Simulation summary

According to optB88-vdW, MnFe2Pt3 (space group P2/m) (remark: not the ground state; doubtful: it includes the strain energy of another functional's geometry) has a formation energy of -0.21 eV per atom.

According to TM, SnBiO2Br (space group I4mm) (remark: doubtful: it includes the strain energy of another functional's geometry) has a formation energy of -1.39 eV per atom.